Simulation summary

Compound & Symmetry & Case & experimental value & Functional & Remark & Result \\
\hline
HfNi5 & Cmmm & -3% biaxial strain in the (100) plane & - & PET-OMAD-S (machine-learned potential) & without LO-TO splitting & ω_max(Γ) 283 cm^-1 \\
TiZrGe & Ima2 & - & - & MS0 & - & computed bandgap 0.00 eV \\
Al2AsO8P & Cmmm, #65 & - & - & PET-MAD-S 1.6 (machine-learned potential) & - & frequency of the lowest Γ-point optical mode (negative values denote imaginary frequencies) 197.1 cm^-1 \\
ordered GeS0.25Se1.75 & P3m1, #156 & - & - & r2SCAN+rVV10 & - & enthalpy of formation -0.19 eV atom⁻¹ \\
ordered AlAs0.5Sb0.5 & P-4m2, #115 & - & - & r²SCAN & - & average electron effective mass 0.18 m0 \\
SnS & P3m1 & - & SnS (Pnma): band gap 1.08 eV (300 K, optical absorption) & HSE06 & - & computed bandgap 0.66 eV \\
CsRb2CeCl6 & R3 & - & - & MACE-MPA-0 (machine-learned potential) & without LO-TO splitting & ω_max(Γ) 219 cm^-1 \\
As2Ba2O8Sr & R-3m, #166 & - & - & vdW-DF3-opt2 & - & frequency of the lowest Γ-point optical mode (negative values denote imaginary frequencies) -47.08 cm^-1 \\